{"compound": "Rb2TlBr3", "space_group": "#71", "method": "r²SCAN", "remark": "doubtful", "electron effective mass [m₀]": 0.66}
{"compound": "hafnium molybdate (HfMo2O8)", "space_group": "#164", "method": "rev-vdW-DF2", "electron effective mass [m₀]": 0.89}
{"compound": "Mg4CdTe5", "space_group": "R3m", "method": "r²SCAN", "electron effective mass [m₀]": 0.18}
{"compound": "MgAcReO6", "space_group": "#149", "method": "TASK", "electron effective mass [m₀]": 1.44}
{"compound": "Ca2CdAsBi", "space_group": "#36", "method": "PBEsol", "remark": "doubtful: the gap is so narrow that the bands may be inverted", "electron effective mass [m₀]": 0.06}
{"compound": "MoTlOCl4", "space_group": "#5", "method": "r2SCAN+rVV10", "remark": "doubtful", "electron effective mass [m₀]": 4.16}
{"compound": "MgZrIrIn", "space_group": "#216", "method": "r²SCAN", "electron effective mass [m₀]": 1.06}
{"compound": "Ca5Bi2O2", "space_group": "#123", "method": "SCAN", "electron effective mass [m₀]": 0.18}
{"compound": "Sn5S8Se2", "space_group": "#12", "system": "ultrathin sheet, 2 ML", "method": "LDA", "remark": "doubtful", "electron effective mass [m₀]": 0.34}
{"compound": "Cd3ZnSTe2Se", "space_group": "#6", "method": "r²SCAN", "electron effective mass [m₀]": 0.09}
{"compound": "Cs3RbTe2Cl8Br4", "space_group": "P-4m2", "method": "r²SCAN", "electron effective mass [m₀]": 0.57}
{"compound": "Mo2Se3Te", "space_group": "#10", "method": "r2SCAN+D3(BJ)", "electron effective mass [m₀]": 0.60}
{"compound": "MoTe2", "space_group": "P-6m2", "method": "EV93", "remark": "doubtful", "electron effective mass [m₀]": 0.90}
{"compound": "Sr2Y2O5", "space_group": "#12", "method": "PBEsol", "remark": "doubtful", "electron effective mass [m₀]": 0.42}
{"compound": "LiSr4Bi3O12", "space_group": "#229", "method": "PBEsol", "electron effective mass [m₀]": 0.29}
{"compound": "GaAlNSb", "space_group": "#9", "method": "LDA", "electron effective mass [m₀]": 0.08}